Computed values

At the MACE-MPA-0 (machine-learned potential) level, CaMgMn₄O₁₀ (Amm2) (remark: not the ground state) shows a wavenumber of the lowest-lying optical phonon at the Brillouin zone centre (negative if imaginary) of 55.99 1/cm.
At the r2SCAN level, Lu₃NbO₇ (Cmcm) shows a wavenumber of the lowest-lying optical phonon at the Brillouin zone centre (negative if imaginary) of -91.43 1/cm, an average electronic part of the relative permittivity of 4.679 and a directionally averaged long-wavelength refractive index of 2.163.
At the PET-OMat-S (machine-learned potential) level, Ge₈Pd₃Pt₃ (Pm) (Pm chemical order, 75% hetero-pairs) shows a wavenumber of the lowest-lying optical phonon at the Brillouin zone centre (negative if imaginary) of 31.91 1/cm.
According to PET-OMat-S (machine-learned potential), Au₂Cu₅Pt₇W₂ (I-42m) has a wavenumber of the lowest-lying optical phonon at the Brillouin zone centre (negative if imaginary) of 57.85 1/cm.
At the PET-OMat-S (machine-learned potential) level, BaMg₄O₆Sr (C2/m) shows a wavenumber of the lowest-lying optical phonon at the Brillouin zone centre (negative if imaginary) of 56.69 1/cm.
According to SevenNet-0 (machine-learned potential), BaCu₂MgP₂ (P-3m1) has a wavenumber of the lowest-lying optical phonon at the Brillouin zone centre (negative if imaginary) of 69.33 1/cm.
At the PBEsol level, CdAl2O4 (Imma) shows a wavenumber of the lowest-lying optical phonon at the Brillouin zone centre (negative if imaginary) of 77.19 1/cm.
According to PBEsol, MgSn₃ (Pm-3m) has a wavenumber of the lowest-lying optical phonon at the Brillouin zone centre (negative if imaginary) of 42.50 1/cm.
According to PET-MAD-S 1.6 (machine-learned potential), BaAg2Si (P63/mmc) has a wavenumber of the lowest-lying optical phonon at the Brillouin zone centre (negative if imaginary) of 40.44 1/cm.
At the PBEsol level, MoIrCu4 (F-43m) shows a wavenumber of the lowest-lying optical phonon at the Brillouin zone centre (negative if imaginary) of 94.18 1/cm.
At the SevenNet-l3i5 (machine-learned potential) level, Mn₅Pt (P-62m) shows a wavenumber of the lowest-lying optical phonon at the Brillouin zone centre (negative if imaginary) of 85.56 1/cm.
At the MACE-MPA-0 (machine-learned potential) level, AuCu₂GaHf₄ (R-3m) shows a wavenumber of the lowest-lying optical phonon at the Brillouin zone centre (negative if imaginary) of 48.75 1/cm.
According to HSE06, GeTi (Cmmm) has a wavenumber of the lowest-lying optical phonon at the Brillouin zone centre (negative if imaginary) of 108.5 1/cm.
According to PET-OMat-S (machine-learned potential), Nb5P (Cmmm) has a wavenumber of the lowest-lying optical phonon at the Brillouin zone centre (negative if imaginary) of 23.25 1/cm.
According to PET-OMat-S (machine-learned potential), CrMgO₆PbZn (R3) (remark: doubtful: this method may have relaxed the cell to another structure than the given one) has a wavenumber of the lowest-lying optical phonon at the Brillouin zone centre (negative if imaginary) of -155.9 1/cm.
According to PET-MAD-S 1.6 (machine-learned potential), NbRu₃VW (P4mm) has a wavenumber of the lowest-lying optical phonon at the Brillouin zone centre (negative if imaginary) of 57.96 1/cm.
According to PET-MAD-S 1.6 (machine-learned potential), Ba2SnTe5 (Cm) has a wavenumber of the lowest-lying optical phonon at the Brillouin zone centre (negative if imaginary) of 32.06 1/cm.
At the SevenNet-0 (machine-learned potential) level, CuN₃Pr₂ (Immm) shows a wavenumber of the lowest-lying optical phonon at the Brillouin zone centre (negative if imaginary) of 103.8 1/cm.
At the HSE06 level, Cd2LaPt (Cmcm) shows a wavenumber of the lowest-lying optical phonon at the Brillouin zone centre (negative if imaginary) of 61.13 1/cm.
At the HSE06+D3(BJ) level, C₂H₁₂F₆N₆Ti (C2/m) (8 GPa) shows a wavenumber of the lowest-lying optical phonon at the Brillouin zone centre (negative if imaginary) of 66.02 1/cm.
According to GFN1-xTB (tight binding), CaF2-type NiSi₂ (under biaxial strain of -0.75% in the (001) plane) has a wavenumber of the lowest-lying optical phonon at the Brillouin zone centre (negative if imaginary) of 168.0 1/cm.
According to PET-MAD-S 1.6 (machine-learned potential), AlAsIn₆P₂Sb₄ (Cm) has a wavenumber of the lowest-lying optical phonon at the Brillouin zone centre (negative if imaginary) of 35.83 1/cm.
At the HSE06 level, AgO₂Sb (R-3m) shows a wavenumber of the lowest-lying optical phonon at the Brillouin zone centre (negative if imaginary) of -114.2 1/cm.
At the MACE-MPA-0 (machine-learned potential) level, Co₃Ti₂Y (P4/mmm) shows a wavenumber of the lowest-lying optical phonon at the Brillouin zone centre (negative if imaginary) of 76.36 1/cm.